Computed values

- ZnInGaO$_{4}$ (space group R3m), platinum substitutional on gallium ($\mathrm{Pt_{Ga}}$), ordered model, charge -1, Pt relaxed off the site, no free-carrier scattering, averaged over directions: HSE06 (partly with r2SCAN force constants) + T-matrix and Boltzmann transport (remark: the same calculation in r2SCAN missed its lab check on dopants that give free carriers; the defect's scattering is probably a little low; the real, disordered material conducts heat much less well) lattice thermal conductivity at 300 K (1e17 defects/cm³) 24.6 W/(m K), lattice thermal conductivity at 300 K (1e18 defects/cm³) 24.5 W/(m K), lattice thermal conductivity at 300 K (1e19 defects/cm³) 23.2 W/(m K), lattice thermal conductivity at 300 K (1e20 defects/cm³) 17.7 W/(m K), lattice thermal conductivity at 300 K (1e21 defects/cm³) 9.24 W/(m K)
- 4H-SiC (space group P63mc), Gd on C's site, 4H polytype, quasi-cubic (k) C site, charge +2, 1 unpaired electron, Gd relaxed off the site, no free-carrier scattering, 1e20 defects/cm³, averaged over directions: PBEsol (partly with r2SCAN force constants) + T-matrix and Boltzmann transport (remark: the same calculation in r2SCAN missed its lab check on dopants that give free carriers; leaves out scattering by the defect's spin or reorientation; may not be converged in the phonon mesh; from a small supercell, whose images affect the defect strongly; rough, as its distortion may be an artifact of one k-point) lattice thermal conductivity at 300 K (with only the defect's mass change) 133 W/(m K)